optB88-vdW gives half-Heusler NbRuSb [F-43m] a volume of 20.0 Å³ per atom.